DFT results

At the GW (G₀W₀@PBE) level, lithium bifluoride (space group R$\bar{3}$m, no. 166) shows a calculated E$_{g}$^dir of 12.71 eV.